Calculated properties

1. V_O at a (100) 180° domain wall in tetragonal BaTiO3, with a and b clamped to SrTiO3, charge +2, defect at (0.5, 0.5, 0) of the non-polar parent's cell, one defect per 65 Å² of wall, wall moving held flat: r2SCAN+rVV10 (remark: not checked against measurements; the defect partly reverses its neighbours; uncorrected for its images' field, which can attract the wall) easier-direction activation barrier for a domain-wall step across the defect 0.158 eV, energy barrier for the domain wall to step through the defect in the harder direction 0.158 eV, overall activation energy for the domain wall to cross the defect, easier direction 0.329 eV, overall barrier to wall passage through the defect, higher-barrier direction 0.330 eV
2. polar orthorhombic Pca2₁ Hf0.5Zr0.5O2 with an O vacancy at the 180° domain wall on (110), with the tetragonal pattern reversed and the polar layers in register, cations ordered in planes that alternate along c, charge 0, defect at (0.25, 0.25, 0.25) of the non-polar parent's cell, 4-fold O site, one defect per 74 Å² of wall, wall moving with oxygen crossing the cation plane: HSE06 on r2SCAN+rVV10 geometries (remark: not checked against measurements; depends on the cell's width) easier-direction activation barrier for a domain-wall step across the defect 0.250 eV, energy barrier for the domain wall to step through the defect in the harder direction 0.289 eV, overall activation energy for the domain wall to cross the defect, easier direction 0.316 eV, overall barrier to wall passage through the defect, higher-barrier direction 0.342 eV, activation energy for motion of an equal area of pristine domain wall 0.283 eV